Q: What does r²SCAN give for $\mathrm{Mo_{Al}}$ in CuAu-I Ga$_{0.5}$Al$_{0.5}$As (atomically ordered alloy) (remark: this charge state isn't settled)?
A: The molybdenum Bader net charge at a total defect charge of 0 is 0.83 e.